Formula, Symmetry, Case, Theory, ⁴A2→⁴T2 transition energy of Cr³⁺ [eV], Position of the Cr³⁺ ⁴T_1(⁴F) absorption band [eV]
YAP (yttrium orthoaluminate), -, "ion: Cr3+, site: Al", NEVPT2, 2.45, 3.51
La3ScO6, R-3, -, NEVPT2, 2.014, 3.01